Task: estimate the HSE result for H7 Li4 N3 in P1.
Answer: calculated bandgap energy 5.50 eV

Task: estimate the r²SCAN result for Fe1 Ni1 Ti2 in Fm-3m.
Answer: calculated bandgap energy 0.00 eV

Task: estimate the r²SCAN result for La1 N1 O4 Th2 in Imm2.
Answer: calculated bandgap energy 2.37 eV

Task: estimate the HSE result for As2 Os3 P4 in Pnnm.
Answer: calculated bandgap energy 1.26 eV

Task: estimate the HSE result for Cs1 F4 K3 in C2/m.
Answer: calculated bandgap energy 7.69 eV

Q: What does r²SCAN give for layered perovskite distrontium ruthenate in I4/mmm?
A: The calculated bandgap energy is 0.00 eV.

Task: estimate the r²SCAN result for F2 Li1 O2 Os1 in P-42_1m.
Answer: calculated bandgap energy 0.36 eV

Task: estimate the HSEsol result for La2 Se3 Sn1 in P-4m2.
Answer: calculated bandgap energy 0.17 eV

Task: estimate the HSE result for ZrSnCl6 in P31c.
Answer: calculated bandgap energy 3.84 eV

Q: What does HSE give for Cs4PbSBr4 in Pmm2?
A: The calculated bandgap energy is 2.06 eV.

Q: What does HSE give for B1 Se3 Tl3 in P2_1/m?
A: The calculated bandgap energy is 1.50 eV.

Q: What does r2SCAN+rVV10 give for Bi2 Br1 Cl1 in C2/m?
A: The calculated bandgap energy is 0.00 eV.

Task: estimate the HSE result for Cs1 H2 Na1 in P4/nmm.
Answer: calculated bandgap energy 3.74 eV

Task: estimate the r2SCAN+rVV10 result for Eu3 I6 Sn1 Te1 in R3m.
Answer: calculated bandgap energy 0.88 eV

Q: What does GGA-PBE give for fcc yttrium dihydride?
A: The calculated bandgap energy is 0.00 eV.

Task: estimate the r²SCAN result for ScPdZn in Cmcm.
Answer: calculated bandgap energy 0.00 eV

Q: What does r2SCAN+rVV10 give for Al1 Ba2 Cd3 in Pma2?
A: The calculated bandgap energy is 0.00 eV.

Task: estimate the HSE result for NBrCl4 in R3m.
Answer: calculated bandgap energy 2.97 eV

Task: estimate the HSE result for Al1 K1 S4 Si1 in I222.
Answer: calculated bandgap energy 4.68 eV

Q: What does r2SCAN+rVV10 give for I1 Sb1 Se5 Zr2 in C2/m (ISPIN = 1)?
A: The calculated bandgap energy is 0.75 eV.

Q: What does r2SCAN+rVV10 give for SrI2 (strontium iodide) in R-3?
A: The calculated bandgap energy is 4.41 eV.

Task: estimate the HSE result for CsICl in I4/mmm.
Answer: calculated bandgap energy 3.09 eV

Task: estimate the GGA-PBE result for B1 Cs3 P2 in C2/c.
Answer: calculated bandgap energy 1.68 eV

Task: estimate the r2SCAN+rVV10 result for As1 Os1 Re1 S3 in P2_1.
Answer: calculated bandgap energy 0.24 eV